DFT results

Task: estimate the rev-vdW-DF2 result for Si$_6$C$_5$Ge in P3m1, No. 156.
Answer: atomic volume 12.4 Å^3/atom